Calculated properties

NbWS₂Se₂ (Cm, no. 8), neutral antisite S on the Se sublattice (site 1 of 4), 24-atom cell, from the pure elements by vdW-DF3-opt1 (remark: doubtful: it includes the strain energy of another functional's geometry) => defect formation energy -0.54 eV